crystal  symmetry  theory  formation energy [eV per atom]
Cr5B4  Pmmn  DFT-r2SCAN  -0.4
tetragonal Rh₂WO₆  P4₂/mnm, tetragonal  HSEsol  -1.5
triclinic Nb₃V₂O₈  P1̄, triclinic  DFT-r2SCAN  -2.6
half-Heusler MgNiBi  -  DFT-r2SCAN  -0.2
triclinic ordered InTe₀.₅Se₂.₅  P1, triclinic  r²SCAN+rVV10  -0.4
monoclinic Cu₅Si₂  C2/m, monoclinic  DFT-r2SCAN  0.0
stannite CCdTS  -  r²SCAN+rVV10  -0.5
tetragonal NaBaAlTeO₆  P4/nmm, tetragonal  DFT-r2SCAN  -2.2
MoPt3P5  Pca21  r²SCAN+rVV10  -0.6
AgInGe2As4  I-4  DFT-r2SCAN  -0.1
triclinic PrB₂O₄Cl  P1̄, triclinic  r²SCAN+rVV10  -3.0
monoclinic LaMgTiN₃  Cc, monoclinic  DFT-r2SCAN  -1.5
orthorhombic TiMo₃Sn₂  Pmm2, orthorhombic  DFT-r2SCAN  0.0
Ag3PtSbTe4  Pbca  r²SCAN+rVV10  -0.1
Sc2TiAl  Fm-3m  DFT-r2SCAN  -0.2
NbWS5  P1  r²SCAN+rVV10  -0.9